Mg2RhAl3 (space group R-3m), Ru substituting for Rh, 1 in 4 by r2SCAN+rVV10 -> substitution energy 0.61 eV
Ag₂ZnSiO₄ (space group Pc), Rh incorporated on the Zn sublattice, 1/4 substitution by HSE06 -> substitution energy 3.36 eV
Nb₂Pt₉Al (space group P4/mmm), Zn incorporated on the Pt sublattice (site 3 of 4), 1/18 substitution by PBEsol -> substitution energy 1.11 eV
β-K2SO4-type Ba₂SiO₄, Sb incorporated on the Si sublattice, 1/4 substitution by HSE06 (remark: doubtful: it includes the strain energy of another functional's geometry) -> substitution energy 7.12 eV
CsV2S2O (space group P4/mmm), Mn substituting for V, 1 in 8 by r2SCAN -> substitution energy 0.84 eV
β-MoB2 (space group R-3m), Zr substituting for Mo, 1 in 8 by PBEsol -> substitution energy -0.50 eV
La₂InBi₅ (space group Cmmm), Ag incorporated on the In sublattice, 1/4 substitution by HSE06 (remark: doubtful) -> substitution energy 0.09 eV
Ba₄P₂S (space group I4₁/amd), Sb incorporated on the P sublattice, 1/8 substitution by HSE06 (remark: doubtful: it includes the strain energy of another functional's geometry) -> substitution energy 0.24 eV
MgZn3Se2Te2 (space group P3m1), Sb substituting for Zn (next to 1 Se and 3 Te), 1 in 12 by optB86b-vdW (remark: doubtful: it includes the strain energy of another functional's geometry) -> substitution energy 2.38 eV
ZrZn₃ (space group P6₃/mmc), W incorporated on the Zr sublattice, 1/6 substitution by LDA (remark: doubtful: it includes the strain energy of another functional's geometry) -> substitution energy 2.38 eV
Mo₃Rh₅ (space group Amm2), Ta incorporated on the Mo sublattice (site 3 of 3), 1/12 substitution by PET-OMat-S (machine-learned potential) -> substitution energy -0.81 eV
Be₂SnSiAs₄ (space group I4̄), Mg incorporated on the Be sublattice (site 2 of 2), 1/10 substitution by PBEsol+D3(BJ) (remark: doubtful: it includes the strain energy of another functional's geometry) -> substitution energy -0.17 eV
Ga₃Al₂N₂As₃ (space group Cm), Be incorporated on the Al sublattice (next to 2 N), 1/8 substitution by r2SCAN (remark: doubtful: it includes the strain energy of another functional's geometry) -> substitution energy 1.20 eV
Ca3V2O8 (space group C2/m), Pb substituting for Ca (site 2 of 2), 1 in 12 by r2SCAN -> substitution energy 4.54 eV
P₂Se (space group P2₁/m), S incorporated on the P sublattice (next to 3 P), 1/16 substitution by SevenNet-0+D3(BJ) (machine-learned potential) -> substitution energy 0.05 eV
beta′-MoO₃ (space group P2₁/c), Ir incorporated on the Mo sublattice (site 1 of 2), 1/8 substitution by r2SCAN+rVV10 -> substitution energy 6.67 eV
rock-salt GaTe (space group Fm-3m), N substituting for Te, 1 in 16 by r2SCAN+D3(BJ)-ATM+SOC (remark: doubtful: it includes the strain energy of another functional's geometry) -> substitution energy 1.64 eV
BaPd₂P (space group I4₁/amd), Ag incorporated on the Pd sublattice, 1/16 substitution by PBEsol -> substitution energy 0.69 eV
Mg9Si5 (space group P63/m), Li substituting for Mg (4-fold site), 1 in 18 by HSE06 -> substitution energy 0.12 eV
Bi₃Se₄ (space group R3̄m), Al incorporated on the Bi sublattice (site 2 of 2), 1/12 substitution by r2SCAN+D3(BJ) -> substitution energy -0.41 eV
MgNiSi (space group P4/nmm), Au incorporated on the Ni sublattice, 1/8 substitution by r2SCAN+rVV10 -> substitution energy 1.07 eV
HfCuZn (space group P31m), In substituting for Zn, 1 in 9 by PET-MAD-S 1.6 (machine-learned potential) (remark: doubtful: it relaxed to a cell whose proportions differ from the given one's by over 8%) -> substitution energy 0.22 eV
VRuNiGa (space group I4̄m2), Fe incorporated on the Ni sublattice, 1/8 substitution by WC (remark: doubtful: it includes the strain energy of another functional's geometry) -> substitution energy 0.25 eV
Cd₃Zn₄Se₇ (space group R3), Hg incorporated on the Cd sublattice, 1/6 substitution by r2SCAN -> substitution energy 1.03 eV